With r2SCAN+U, we obtain for CuCrAsO6 (space group P42nm) an electron density of states mass of 1.9 m_e, an effective density of conduction states at 300 K of 6.5e+19 per cm³, a distance to the next conduction band of its spin of 0.00 eV, a distance to the conduction bottom of the other spin of 2.05 eV, a hole mass of 3.2 m_e and a hole density of states mass of 5.8 m_e.
Calculations on Np2Se6Tl2Zr (space group #12) with r2SCAN+rVV10 yield an electron density of states mass of 0.57 m_e, an effective density of conduction states at 300 K of 1.1e+19 per cm³, a distance to the next conduction band of its spin of 0.20 eV, a distance to the conduction bottom of the other spin of 0.25 eV, a hole mass of 0.64 m_e and a hole density of states mass of 1.1 m_e.
Calculations on CuIrS2 (space group #12) with r²SCAN yield an electron density of states mass of 1.9 m_e, an effective density of conduction states at 300 K of 6.8e+19 per cm³, a distance to the next conduction band of 0.73 eV, a hole mass of 0.97 m_e, a hole density of states mass of 2.2 m_e and an effective density of valence states at 300 K of 8.3e+19 per cm³.
With r2SCAN+rVV10, we obtain for PaPmS6Sr2 (space group #14) an electron density of states mass of 18 m_e, an effective density of conduction states at 300 K of 1.9e+21 per cm³, a distance to the next conduction band of 0.00 eV, a hole mass of 1.8 m_e, a hole density of states mass of 6.0 m_e and an effective density of valence states at 300 K of 3.7e+20 per cm³.
With r²SCAN, we obtain for PbGaF5 (space group I4/m) an electron density of states mass of 0.76 m_e, an effective density of conduction states at 300 K of 1.7e+19 per cm³, a distance to the next conduction band of 0.26 eV, a hole mass of 4.4 m_e, a hole density of states mass of 11 m_e and an effective density of valence states at 300 K of 8.9e+20 per cm³.
With r²SCAN, we obtain for N3PrW (space group #161) an electron density of states mass of 5.9 m_e, an effective density of conduction states at 300 K of 3.6e+20 per cm³, a distance to the next conduction band of 0.10 eV, a hole mass of 1.6 m_e, a hole density of states mass of 3.8 m_e and an effective density of valence states at 300 K of 1.8e+20 per cm³.
With r2SCAN+rVV10, we obtain for SnP2Se6 (space group R3) an electron density of states mass of 0.29 m_e, an effective density of conduction states at 300 K of 3.9e+18 per cm³, a distance to the next conduction band of 1.73 eV, a hole mass of 0.94 m_e, a hole density of states mass of 3.8 m_e and an effective density of valence states at 300 K of 1.9e+20 per cm³.
Calculations on GaH4Na (space group #63) with r²SCAN yield an electron density of states mass of 0.74 m_e, an effective density of conduction states at 300 K of 1.6e+19 per cm³, a distance to the next conduction band of 0.27 eV, a hole mass of 1.4 m_e, a hole density of states mass of 2.0 m_e and an effective density of valence states at 300 K of 7.1e+19 per cm³.
With r²SCAN, we obtain for BaO5Sm2Zn (space group #62) an electron density of states mass of 1.2 m_e, an effective density of conduction states at 300 K of 3.2e+19 per cm³, a distance to the next conduction band of 0.00 eV, a hole mass of 1.0 m_e, a hole density of states mass of 1.7 m_e and an effective density of valence states at 300 K of 5.6e+19 per cm³.
With r²SCAN, we obtain for F6GeLi2Zn (space group #146) an electron density of states mass of 0.86 m_e, an effective density of conduction states at 300 K of 2e+19 per cm³, a distance to the next conduction band of 2.37 eV, a hole mass of 3.7 m_e, a hole density of states mass of 14 m_e and an effective density of valence states at 300 K of 1.3e+21 per cm³.
Calculations on CoGa2GeO6 (space group #15) with r2SCAN+U yield an electron density of states mass of 0.29 m_e, an effective density of conduction states at 300 K of 4e+18 per cm³, a distance to the next conduction band of its spin of 1.44 eV, a hole mass of 24 m_e, a hole density of states mass of 13 m_e and an effective density of valence states at 300 K of 1.2e+21 per cm³.
Calculations on C6H17GeN3S3 (space group #2) with r2SCAN+rVV10 yield an electron density of states mass of 3.4 m_e, an effective density of conduction states at 300 K of 1.6e+20 per cm³, a distance to the next conduction band of 0.46 eV, a hole mass of 5.4 m_e, a hole density of states mass of 5.3 m_e and an effective density of valence states at 300 K of 3e+20 per cm³.
Calculations on alpha-YSF (space group P4/nmm) with r²SCAN yield an electron density of states mass of 0.46 m_e, an effective density of conduction states at 300 K of 7.8e+18 per cm³, a distance to the next conduction band of 1.48 eV, a hole mass of 0.72 m_e, a hole density of states mass of 2.0 m_e and an effective density of valence states at 300 K of 7e+19 per cm³.
With r2SCAN+rVV10, we obtain for K3NbTe4 (space group #217) an electron density of states mass of 1.5 m_e, an effective density of conduction states at 300 K of 4.4e+19 per cm³, a distance to the next conduction band of 0.00 eV, a hole mass of 0.80 m_e, a hole density of states mass of 1.7 m_e and an effective density of valence states at 300 K of 5.4e+19 per cm³.
Calculations on GaTe6Y3 (space group #36) with r2SCAN+rVV10 yield an electron density of states mass of 0.89 m_e, an effective density of conduction states at 300 K of 2.1e+19 per cm³, a distance to the next conduction band of 0.22 eV, a hole mass of 0.47 m_e, a hole density of states mass of 1.5 m_e and an effective density of valence states at 300 K of 4.7e+19 per cm³.
With r²SCAN, we obtain for Na8ZrSi6O18 (space group R-3m) an electron density of states mass of 0.53 m_e, an effective density of conduction states at 300 K of 9.7e+18 per cm³, a distance to the next conduction band of 0.41 eV, a hole mass of 13 m_e, a hole density of states mass of 21 m_e and an effective density of valence states at 300 K of 2.4e+21 per cm³.